{"compound": "HgVO3", "space_group": "P-1", "method": "r2SCAN+rVV10", "frequency of the highest phonon mode [cm^-1]": 1032, "highest zone-centre LO frequency [cm^-1]": 1017, "DOS-weighted average phonon frequency ω_av [cm^-1]": 350, "Debye temperature from the first moment of the phonon density of states [K]": 672, "largest frequency gap in the phonon band structure [cm^-1]": 99, "zero-point energy [meV per atom]": 65.1}
{"compound": "Bi2MgTiO6", "space_group": "R3", "system": "at 300 K", "method": "DFT-r2SCAN", "percentage ratio of third-order to harmonic forces under classical thermal sampling": 15, "100 × τ_4ph⁻¹/τ_total⁻¹ for heat-carrying modes": 21, "off-diagonal contribution to lattice thermal conductivity in percent": 24}
{"compound": "Ba4Ti3O10", "space_group": "I4/mmm", "system": "valence-band holes", "method": "HSE06+SOC", "maximum power factor divided by relaxation time at 300 K [×10¹⁰ W/(m K² s)]": 20, "maximum power factor divided by relaxation time at 600 K [×10¹⁰ W/(m K² s)]": 37, "maximum power factor divided by relaxation time at 900 K [×10¹⁰ W/(m K² s)]": 47}
{"compound": "Fe2P2O7", "space_group": "P-1", "method": "r2SCAN+U", "% change in a per 1% change in cell volume": 0.41, "per cent change in b-axis length for a unit-cell volume change of 1 per cent": -0.03, "percent expansion of the c axis for 1% volume expansion": 0.71}